Calculated properties

According to r2SCAN+rVV10, the reaction Ge-Ge + CH3OH → Ge-OCH3 + H-Ge of one molecule with one Ge-Ge bond in amorphous GeSe (at one 2.47 Å bond picked as typical, with the attacked Ge bonded to 2 Se and 2 Ge, and the leaving Ge to 2 Se and 2 Ge at angles of 91°, 102° and 151° to the bond, before the molecule comes) (remark: a learned potential made the glass) has a Bader charge on the attacked Ge atom of 0.53 e and a Bader charge of the leaving germanium of 0.52 e.
According to rev-vdW-DF2, the elementary step Al(C2H5)2F* + * → Al(C2H5)F* + C2H5* on Al-terminated NiAl(100) (remark: this method puts whole depositions too far uphill) has a reaction energy with each species adsorbed separately of -0.55 eV.
At the PBEsol ΔSCF on r2SCAN geometries level, Al on Hf's site next to In on Hf's site in monoclinic HfO2 (P21/c) (charge -2, atom: In with 7 O at 2.11 to 2.54 Å, part of the defect) (remark: such values missed their lab check, which had only other elements) shows an In 3d binding energy minus that of indium substituting for hafnium in charge state -1 of -0.04 eV.
According to RPBE on r2SCAN geometries, Zn replacing Au in cubic purple gold (Fm-3m) (rich limits from the elemental reference phases or the onset of spontaneous vacancy formation, neglecting secondary compound phases) (remark: not checked against measurements) has a dissolution energy of Zn from bulk Zn (Au-rich) of 1.46 eV and a dissolution energy of Zn from bulk Zn (Al-rich) of 0.21 eV.
According to PBEsol on HSE06 geometries, W on In's site with added H (charge +3; spin moment 1 μB; 7.0 Å into the amorphous In3GaZn2O8 from the interface; nearest its centre are O at 1.0 Å, H at 1.5 Å and W at 1.5 Å) in a stack of all-amorphous Al2O3-on-In3GaZn2O8 stack (remark: atoms' shifts narrowly missed their lab check; one small model of the interface; includes a wider rearrangement of the stack) has a defect-induced initial-state In 3d core-level shift for one atom 3.5 Å from the defect center of 0.75 eV, a defect-induced initial-state O 1s core-level shift for one atom 3.5 Å from the defect center of 1.44 eV, a defect-induced initial-state Zn 2p core-level shift for one atom 3.9 Å from the defect center of 0.81 eV, a defect-induced initial-state In 3d core-level shift for one atom 4.0 Å from the defect center of 0.92 eV and a defect-induced initial-state O 1s core-level shift for one atom 4.7 Å from the defect center of 0.98 eV.
According to HSE06-D3(BJ)//r2SCAN+rVV10, the reaction O-H* + O-Sn(NMe2)3* → (O)2Sn(NMe2)2* + HNMe2 (later ligand exchange; following O-H* + Sn(NMe2)4 → O-Sn(NMe2)3* + HNMe2; the grafted Sn is bonded to one O of the surface) on α-cristobalite SiO2(101) surface with 4.9 single silanol groups/nm² (A_cell = 1.63 nm²) (remark: r2SCAN+rVV10 missed its lab check on barriers; a higher saddle may lie on the way; the saddle covers only a later part of the step; the saddle covers only part of the step) has a reverse barrier from the adsorbed products of 0.33 eV.
At the hybrid DFT (HSE06) level, Be on Ga's site in beta-Ga2O3 (C2/m) (charge 0, spin 1/2, on the Ga site with 4 O at a mean 1.84 Å, about Cs symmetry, nucleus: Ga with 6 O at 1.94 to 2.09 Å, 4.19 Å from the atom with the most spin, mean of 2 alike) shows a CQ(⁶⁹Ga) of 9.44 MHz, an electric field gradient asymmetry parameter of 0.38 and a spin-up minus spin-down electron count in the atom's Voronoi cell of 0.000 electrons.
According to hybrid DFT (HSE06), interstitial C near the interface of nitrided SiO2 on 4H-SiC(11-20) (0.9 Å into the amorphous SiO2 from interface 2, bonded to 1 N at charge +2, bonded to 1 H + 1 O + 2 Si at charge -2) (remark: one site in one model) has a spin-only total magnetic moment of the supercell, charge state +1 of 1 μB, a distance from the C atom to its nearest bonded neighbor, O, in the +1 charge state of 1.172 angstrom, an IAO-based partial atomic charge on C at total charge +1 of -0.03 e and a Hirshfeld spin moment of the O atom carrying the most spin, charge state +1 of 0.38 μB.
At the DFT (r2SCAN) level, CoAl (Pm-3m) (in biaxial tension in (111), equal strains in the plane, free along its normal) (remark: run without spin, though a magnetic state lies lower at the highest stress) shows a perpendicular strain ε⊥ at an in-plane biaxial strain of 12% of -3.1 %, a perpendicular strain ε⊥ at an in-plane biaxial strain of 14% of -3.3 %, a perpendicular strain ε⊥ at an in-plane biaxial strain of 16% of -3.7 %, a perpendicular strain ε⊥ at an in-plane biaxial strain of 18% of -3.9 %, a perpendicular strain ε⊥ at an in-plane biaxial strain of 20% of -4.1 % and a perpendicular strain ε⊥ at an in-plane biaxial strain of 22% of -4.2 %.
At the r2SCAN+rVV10//rev-vdW-DF2 level, H2O2 adsorbed on Ir(111) precovered with 7.8 CO per nm² (1.03 nm² cell) (remark: the same calculation in rev-vdW-DF2 missed its lab check on clean surfaces; it binds differently on the clean surface) shows a ΔΔE_ads vs. clean surface (positive = weaker binding) of 0.22 eV.
At the hybrid DFT (HSE06) level, a regular Si–O bond near the SiO2/Si0.75Ge0.25(001) interface, with the Si0.75Ge0.25 strained to Si (0.8 Å into the amorphous SiO2 from interface 1, total charge 0, reaction: among the atoms of Si-O + HCl, a step that breaks Cl-H and forms Si-Cl and O-H) (remark: one path at one site in one model; a more direct path may be much lower; not checked against measurements) shows an activation energy of the forward reaction of 1.28 eV and a reverse reaction barrier of 0.10 eV.
At the r2SCAN+rVV10 level, a free-standing (100) film of 6 cation layers cut from polar orthorhombic (Pca21) ZrO2 (polar axis c, with 1 × (3 O replaced by 2 N) on each face per 26 Å² cell) (remark: not checked against measurements) shows a mean QTAIM charge of the cations in cation plane 1 from the surface (top and bottom averaged) of 2.47 e, a mean QTAIM charge of the cations in cation plane 2 from the surface (top and bottom averaged) of 2.58 e and a mean QTAIM charge of the cations in cation plane 3 from the surface (top and bottom averaged) of 2.68 e.
At the r2SCAN+rVV10 with HSE06 band edges level, B on Cd's site in Mg3CdTe4 (P-43m) (an ordered alloy, in the growth that favours it most, with chemical potentials relative to the elements of 0 eV for B and -0.94 eV for Cd) (remark: not checked against measurements) shows a defect formation energy of the +1 charge state for EF at the valence band edge of 0.87 eV and a defect formation energy of the -1 charge state for EF at the valence band edge of 5.38 eV.
According to DFT (r2SCAN), carbon substituting for oxygen near the interface of amorphous SiO2 on amorphous InGaZnO4 (in the amorphous InGaZnO4, 2.2 Å away from interface 2) (remark: one site in one model; a metastable level in HSE06; the glass itself may hold the carrier; includes a wider rearrangement of the stack; an unsure charge correction; the same calculation in HSE06 missed its lab check) has a +3/+2 trap level above the valence band edge of amorphous InGaZnO4 of 0.23 eV.
At the PBE0-D3(BJ) on r2SCAN+rVV10 geometries level, one H2O molecule in vitreous SnO2 (lowest-energy site in one cell, centered 2.27 Å from the nearest atom of the pristine glass, shortest contact H–O 1.40 Å) (remark: not checked against measurements; a learned potential made the glass; for the intact gas, which may also react with the glass) shows a ΔE_sol (free gas → dissolved state, negative if exothermic) of -0.60 eV.
At the PBEsol ΔSCF on r2SCAN+rVV10 geometries level, a C atom (in a molecule with no bond to the surface; bonded to 3 C and Pt) of intact adsorbed Pt(MeCp)Me3 on amorphous Al2O3 with 7.2 OH groups/nm² (coverage 0.90 × 10¹⁴ cm⁻²) (remark: its lab check passed, but had no case like this; one small patch, and a learned potential made the glass; the surface is metastable, as it has a lower form) shows a C 1s core-level binding energy (CLBE, from the surface's pre-adsorption vacuum level, aligned to one measured peak) of 289.87 eV.
At the r2SCAN+rVV10 level, the reaction H2O → OH* + H* (dissociative adsorption) on RuO2(110) surface, no adsorbates or surface termination groups (in-plane supercell area 1.18 nm²) (remark: not checked against measurements; r2SCAN+rVV10's magnetism here may be an artefact) shows an energy of adsorption before reaction, with negative values for bound states of -1.42 eV and a ΔE_rxn from the separated reactants to the product of -1.55 eV.
At the PBEsol on r2SCAN geometries level, Ga migration by the vacancy mechanism in RuAl (Pm-3m) (on Al's site, paired with a vacancy of Al) (remark: not checked against measurements; a structure wasn't relaxed in its final electronic state; an upper bound; activation energies built on it missed their lab check) shows a migration barrier in all three dimensions of 3.24 eV and a peak energy of the highest impurity–vacancy exchange step, measured from the most strongly bound impurity–vacancy pair of 2.97 eV.
At the RPBE on r2SCAN geometries level, substitutional Bi on the W site in amorphous W4N (averaged over sites) (remark: not checked against measurements; a learned potential made the glass; only 2 sites gave a value; sites were chosen for an easy hop of the host's atom) shows an Eb(solute–V_W), neighbouring pair, positive for attraction of 1.42 eV.
At the PBE0-D3(BJ)//ωB97X-D3(BJ) level, the product complex of the gas-phase ligand exchange Hf(N(CH3)2)4 + AlI3 → Hf(N(CH3)2)3I + Al(N(CH3)2)I2 (singlet state) (remark: not checked against measurements) shows an enthalpy change from the free reactants at 298 K of -262.3 kJ mol⁻¹.
At the DD-RSH-CAM level, Li replacing Al in zinc-blende aluminum arsenide (F-43m) shows a (0/1-) level relative to the valence band maximum of 0.52 eV and a (0/1-) level's depth below the conduction band minimum of 1.71 eV.
At the dielectric-dependent range-separated hybrid r2SCAN level, Zn substituting for Sn next to a S vacancy in free-standing monolayer 1T-SnS2 (remark: a charge is only barely stable; such values missed their lab check) shows a (1-/2-) level relative to the valence band maximum of 3.47 eV, a (1-/2-) level's depth below the conduction band minimum of 0.12 eV and an ε(-1/-2) vs. vacuum of -4.56 eV.
At the DD-r2SCAN level, Mn replacing Hf in hafnon (hafnium orthosilicate) (N↑ − N↓ equivalent to 3 μB at q = 0 and 4 μB at q = -1) (remark: such values missed their lab check) shows a PL band width W(0 K) for electron capture by the 0 state of 0.67 eV.
According to r2SCAN+rVV10, the reaction AsH3(g) → AsH2* + H* (dissociative adsorption) at two atoms of one trimer (bare As and bare As) on clean InAs(111)B-(2×2) surface (in-plane supercell area 1.92 nm²) (remark: this method missed its lab check on barriers) has an activation barrier relative to the adsorbed state of 1.89 eV, an ETS − E(separated reactants) of 1.61 eV and a max(Ej − Ei) over all states i and later states j of the reaction path of 1.89 eV.